crystal, symmetry, case, method, remark, result
PaInO₃ (110) surface, Pm3̄m, -, r²SCAN, perhaps lowered by a distortion, γ_surf 0.66 J/m2
Si₃B₃O₉N, R32, -, an optimally tuned hybrid, -, theoretical energy gap 9.62 eV
Ga₂CuAgO₄, P6̄m2, -, r²SCAN, -, formation enthalpy -1.46 eV per atom
VAlO₄, C2/m, -, DD-RSH-CAM, -, "theoretical DD-RSH-CAM direct–fundamental gap difference Eg,dir − Eg 0.07 eV"
Mg4Zr13O30, P1, (120) surface, r²SCAN, -, γ_surf 1.08 J/m2
Zn₃Pt₃TiHf₂, P6₃/mmc, gap: HSE06, "r2SCAN, with independent particles", -, thickness giving an optical density (OD) of 3 at a wavelength of 193 nm 55 nm; Re(ñ) of the film at 193 nm 1.81; thin-film extinction coefficient (k) at λ = 193 nm 1.96
Nb2ReB2, P4/mbm, (211) surface, PBEsol, -, work function φ 4.40 eV
CdTeO₃, Pbca, -, r²SCAN, -, net spin moment 0.00 μB per atom